DFT results

monoclinic Fe₃VSeS₃ [Cc, no. 9] by r2SCAN+D4 => shear modulus G 43 GPa, Young modulus 111 GPa
α-cobalt(II) pyrophosphate by r2SCAN+U => shear modulus G 56 GPa, Young modulus 146 GPa
orthorhombic calcium selenate [Cmcm, no. 63] by r²SCAN => shear modulus G 23 GPa, Young modulus 59 GPa
cubic BeAlB [F-43m, no. 216] by r²SCAN => shear modulus G 141 GPa, Young modulus 321 GPa
hexagonal MoSiC₂ [P6₃mc, no. 186] by r²SCAN => shear modulus G 170 GPa, Young modulus 422 GPa
trigonal Fe₃Ga₅O₁₂ [P-3m1, no. 164] by r²SCAN => shear modulus G 75 GPa, Young modulus 201 GPa
rhombohedral CdMn₂WO₆ [R3, no. 146] by r2SCAN+U+rVV10 => shear modulus G 55 GPa, Young modulus 146 GPa
triclinic Fe₃O₃(PO₄)·3H₂O [P1, no. 1] by r2SCAN+U+rVV10 => shear modulus G 25 GPa, Young modulus 65 GPa